Formula  Symmetry  System  Method  Remark  Result
SiOCH, modeled as methylated amorphous SiO<sub>2</sub> with 2.8 Si-CH<sub>3</sub> and 1.4 OH per nm²  -  NH3 adsorbed on a full inhibitor layer of (dimethylamino)trimethylsilane (bound by SiMe3(NMe2) + H* → SiC3H9* + C2H7N; 0.7 per nm²), in-plane cell area 1.45 nm², pressure of the gas 10 Pa  transition-state theory on r2SCAN+rVV10  this method missed its lab check on layers' densities and losses; one patch of a glass that a learned potential made; the slab may have a lower form  log10 of the equilibrium fractional coverage by the intact molecule at 250 °C, ignoring reactions -6.9
second transition state in the aqueous cleavage of the Si-N bond of Si(NH2)2(OH)-NHSiH3 (a cluster model of silicon nitride) by F⁻ with NH4⁺  -  3 further explicit waters, etchant at 1 mol/L, its parts already together, associative path; at this point: H transfer  B3LYP-D4/C-PCM  -  internuclear distance of the scissile Si–N bond to the leaving group 1.741 Å; imag. freq. (abs. value) 1074 cm-1
wurtzite AlN  P6<sub>3</sub>mc  interstitial H atom adjacent to the N self-interstitial, +1 charge state, S = 1/2, symmetry close to C1  DFT-HSE06  -  summed spin population Σρ(Al) 0.05 electrons; summed spin population Σρ(H) 0.01 electrons; summed spin population Σρ(N) 0.94 electrons
the reaction Mo(C6H6)* → Mo(cyclo[CCHCHCHCHCH])* + H* on Si-terminated tetragonal MoSi2(112) precovered with 9.7 Si per nm²  -  1.24 nm² cell  RPBE//rev-vdW-DF2  this method puts whole depositions too far uphill; the surface itself rearranges; the layer rearranges into a lower form than its reference; the layer has a lower arrangement that the search missed  reaction energy for separately adsorbed reactants and products 0.12 eV
YSi  Cmcm  Y on Si's site paired with one Si vacancy  DFT-r2SCAN  not checked against measurements; uses lower magnetic states in which it wasn't relaxed  migration volume along c 7.5 Å^3; Vineyard attempt frequency along c 70 THz; absolute value of the imaginary vibrational frequency at the transition state for the jump along the c axis 4.6 THz
the reaction HCOOH* → CHOH* + O* on Mo(110) precovered with 7.1 F per nm²  -  1.12 nm² cell  rev-vdW-DF2  not checked against measurements; the layer rearranges into a higher form than its reference, and a lower one may exist  reaction energy for separately adsorbed reactants and products -0.68 eV
a-InGaZnO<sub>4</sub> (cooling rate 270 K/ps)  -  In atom (bonded to 6 O at 2.11 to 2.22 Å), quenched, defect-free, sample ID 4  LAK on r2SCAN geometries  such values missed their lab check, which had only other elements; a learned potential made the glass  C_Q (e²qQ/h) of ¹¹⁵In 168 MHz
Si<sub>4</sub>O<sub>5</sub>N<sub>2</sub> glass  -  reaction Si-O + H2O → Si-OH + H-O of one molecule with one Si-O bond, arithmetic mean across 3 typical bonds  PBE0-D3(BJ) on r2SCAN+rVV10 geometries  barely checked against measurements; a learned potential made the glass; probably about 0.2 eV too low, to judge by coupled cluster on molecules; at some sites the attacked bond doesn't fully break; at some sites a higher saddle may lie on the way  barrier height ΔE‡ relative to the infinitely separated molecule and glass 1.67 eV; barrier to reaction from the molecule's energetically most favourable state beside the bond 1.99 eV
Ba<sub>3</sub>Ga<sub>2</sub>Al<sub>3</sub>  P6<sub>3</sub>/mmc  at the r2SCAN equilibrium geometry  r2SCAN+SOC + Boltzmann transport with a constant mean free path  not checked against measurements  Δρ<sub>⊥</sub>/ρ<sub>0</sub> (orbital, averaged over three axes, Bλ = 100 T·nm) 2.0 %; Δρ<sub>⊥</sub>/ρ<sub>0</sub> (orbital, averaged over three axes, Bλ = 1000 T·nm) 50 %; orbital Δρ/ρ (B ∥ I, three-axis average, Bℓ = 100 T nm) 0.82 %; orbital Δρ/ρ (B ∥ I, three-axis average, Bℓ = 1000 T nm) 13 %
loss of one H atom from adsorbed CH<sub>3</sub>N to the surface, forming CH<sub>2</sub>N* and H*, on Si-terminated TiSi<sub>2</sub> (C54) (111)  -  -  RPBE//rev-vdW-DF2  not checked against measurements  reaction energy for separately adsorbed reactants and products 0.77 eV
gas-phase reaction TaCl4(hfac) → TaCl4 + hfac  -  hfac: hexafluoroacetylacetonato  a collision-limit estimate on PBE0-D3(BJ)  not checked against measurements  upper limit of log10 k∞ (k∞ in s⁻¹) at 200 °C -21.7; upper limit of log10 k∞ (k∞ in s⁻¹) at 300 °C -14.1; upper limit of log10 k∞ (k∞ in s⁻¹) at 400 °C -8.9
gas-phase reaction HfCl3(OMe) → HfHCl3 + HCHO  -  -  r2SCAN-D4//PBE0-D3(BJ)  not checked against measurements  reaction enthalpy at 298 K 298.0 kJ/mol